Computed values

HSE06 run on Sc2AsO2 in I4/mmm finished: density of states N(E) averaged over approximately EF ± 0.2 eV = 0.107 states/eV per atom, VRH shear modulus G = 25.90 GPa, modulus of elasticity (Hill average) = 71.38 GPa, single-crystal elastic constant C11 = 164.8 GPa, single-crystal elastic constant C12 = 124.6 GPa, single-crystal elastic constant C13 = 35.07 GPa